PBEsol run on EuAl2Ge2 (europium aluminum germanide) (P-3m1, trigonal), neutral antisite Al on the Eu sublattice, vs. pure elements, 30 atoms/cell finished: defect formation energy = 3.28 eV
PET-MAD-S 1.6 (machine-learned potential) run on Sc2Pd2Ge3 (scandium palladium germanide) (Cmcm, orthorhombic) finished: volume = 17.5 Å³/atom
HSE06 run on L10 PtHg, (1 1 0) surface plane, film 8.4 angstroms in thickness (remark: doubtful) finished: work function = 4.66 eV
HSE06 run on Cd3Hg2S2Te3 (R3m, rhombohedral), (11-20) surface plane, film 4.4 angstroms in thickness finished: electron affinity = 3.45 eV
r2SCAN run on Ir4InSe8 (iridium indium selenide) (I-4m2, tetragonal), Rh-on-Ir substitution, 1-in-8 replacement finished: lattice constant a = 7.518 Å, lattice constant c = 10.61 Å, mean distance from the doped site to its 6 nearest neighbours = 2.514 Å, change in volume per atom = -0.197 %
optB86b-vdW run on BaLa2Te4 (Cmcm), Bi substituting for Te (next to 2 Ba and 2 La), 1 in 16 (remark: doubtful: it includes the strain energy of another functional's geometry) finished: substitution energy = 2.47 eV
HISS run on Ra2LuMoO6 (radium lutetium molybdenum oxide) (Fm-3m, cubic), (1 1 0) surface plane, film 8.9 angstroms in thickness finished: work function = 2.68 eV
LDA run on Sc3TeSe (P21/m, monoclinic), (0 1 0) surface plane, film 7.8 angstroms in thickness (remark: doubtful: it includes the strain energy of another functional's geometry) finished: surface energy = 1.31 J/m2